Crystal, Symmetry, Case, Functional, Remark, Result
ordered Mg0.25Cd0.25Zn0.5O, No. 6, "superlattice, 1/1 stacking", SevenNet-l3i5 (machine-learned potential), -, atomic volume 13.4 Å3/atom
Th2Sn3Bi3, No. 166, "superlattice, 2/2 stacking", LDA, -, electronic density of states near the Fermi level (within about 0.4 eV) 0.611 states/eV per atom
ordered Ta0.5Nb0.5WCN, No. 6, "superlattice, 2/2 stacking", r²SCAN, -, atomic volume 10.7 Å3/atom
PdPtBiSn, P3m1, 1 + 1 superlattice, PBE, -, density 11.80 g/cm³; average nearest-neighbour interatomic distance 2.788 Å; a 4.258 Å; cell parameter along the c axis 5.640 Å; mean nearest-neighbour (NN) distance of palladium for a coordination number of 8 2.839 Å; mean nearest-neighbour (NN) distance of platinum for a coordination number of 8 2.823 Å
Ti2AlC MAX phase, No. 194, -, PBEsol, -, atomic volume 13.6 Å3/atom
Na6BiP, No. 164, "superlattice, 2/2 stacking", HSE06+D3(BJ), -, theoretical energy band gap 0.32 eV
TiCrCoNiSb2, No. 160, "superlattice, 1/1 stacking", PBEsol, -, formation energy per atom -0.31 eV per atom
TiRuRhCo, No. 47, -, PBEsol, -, atomic volume 12.8 Å3/atom
Cr2S2Se, -, atomically thin sheet, HSE06, -, net spin moment 1.20 μB per atom
LaAg2, No. 191, -, r2SCAN+D3(BJ), -, atomic volume 23.9 Å3/atom
BaSrZrSnO6, P4mm, 1 + 1 superlattice, PBEsol, -, formation energy per atom -2.87 eV per atom
Sb2Se3, -, "sheet, two layers, turned 180°, Se over Se", PBE+D3(BJ), -, a 4.001 Å; average nearest-neighbour interatomic distance 2.830 Å; z_max − z_min of the atomic positions 17.31 Å; vertical separation of the two layer centers 10.41 Å
ordered Sn0.75Ge0.25, No. 115, -, PBE, -, theoretical energy band gap 0.00 eV
PbI2, -, "atomically thin sheet, parallel bilayer, I-on-I stacking", MACE-MPA-0+D3(BJ) (machine-learned potential), -, interlayer binding energy E_b of the two sheets 0.116 J m⁻²
Fe4NiPtB6, No. 38, "superlattice, 1/1 stacking", MACE-MPA-0 (machine-learned potential), doubtful: it relaxed to a cell whose proportions differ from the given one's by over 8%, B_0 245 GPa
BaLaAl4, No. 191, -, PBEsol, -, theoretical energy band gap 0.00 eV
GeC, -, "sheet, two layers, turned 180°, C over Ge", PBE, -, E_vac − E_CBM 2.97 eV
Ta2NbN3, No. 174, -, SevenNet-0 (machine-learned potential), -, atomic volume 11.6 Å3/atom
Rb2SnCdI6, No. 83, -, PET-OMat-S (machine-learned potential), -, B_0 17 GPa
ordered Hf0.5Zr0.5SSe0.5Te0.5, No. 8, "superlattice, 1/1 stacking", r2SCAN+D3(BJ), -, density 5.869 g/cm³; average nearest-neighbour interatomic distance 2.624 Å; a 26.10 Å; b-axis length 3.717 Å; cell parameter along the c axis 6.482 Å; β (conventional cell) 103.4 deg
MoTe2, -, "sheet, two layers, turned 180°, Te over Mo", LDA (VWN), -, theoretical energy band gap 0.95 eV
Pd4SnPbGe2, No. 6, "superlattice, 1/1 stacking", PET-OMat-S (machine-learned potential), -, atomic volume 18.7 Å3/atom
ordered TaMo0.5W0.5N2, No. 187, "superlattice, 1/1 stacking", LDA, -, electronic density of states near the Fermi level (within about 0.4 eV) 0.418 states/eV per atom
WSeTe, No. 187, -, optB88-vdW, doubtful: it includes the strain energy of another functional's geometry, formation energy per atom -0.15 eV per atom
PdCoGeSi, No. 6, -, PBEsol, -, density 8.121 g/cm³; average nearest-neighbour interatomic distance 2.345 Å; a 5.455 Å; b-axis length 3.293 Å; cell parameter along the c axis 6.057 Å; β (conventional cell) 90.19 deg
ordered Ti0.5Hf0.5S2, No. 65, -, PW91, doubtful: it includes the strain energy of another functional's geometry, formation energy per atom -1.41 eV per atom
PbHfO3, No. 99, -, r²SCAN, doubtful: it includes the strain energy of another functional's geometry, formation energy per atom -2.88 eV per atom
ordered In0.5Al0.5P, No. 115, -, revPBE, -, harmonic mean of the directional hole effective masses 0.247 m_e
Ba2TaSnO6, No. 123, -, SCAN, doubtful: it includes the strain energy of another functional's geometry, formation energy per atom -2.85 eV per atom
SnS2, -, "atomically thin sheet, bilayer, 180° twist, S on top of S", r2SCAN+rVV10, -, theoretical energy band gap 1.76 eV
ordered MgS0.5Te0.25Se0.25, No. 160, "superlattice, 1/1 stacking", SevenNet-0 (machine-learned potential), -, B_0 45 GPa
Re3Ir, No. 139, -, PET-OMat-S (machine-learned potential), -, formation energy per atom -0.08 eV per atom